With DFT-r2SCAN, we obtain for an O atom (neighbours Ga at 1.84 Å (which has 4 O), Zn at 1.95 Å (4 O), In at 2.12 Å (4 O); 3.2 Å from the defect) at an O vacancy (charge +1; the missing O was bonded to 1 In and 3 Zn; nearest metals Zn at 2.0 Å, In at 2.1 Å, Zn at 2.2 Å, Zn at 2.5 Å and Zn at 3.4 Å) in amorphous InGaZnO₄ (remark: not checked against measurements; a learned potential made the glass; it may ionize in a larger cell; this form is never the stable one in HSE06) an isotropic ¹⁷O hyperfine coupling of -51.5 MHz, a principal ¹⁷O hyperfine value (smallest in size) of -41.9 MHz, a principal ¹⁷O hyperfine value (middle in size) of -42.2 MHz and a principal ¹⁷O hyperfine value (largest in size) of -70.5 MHz.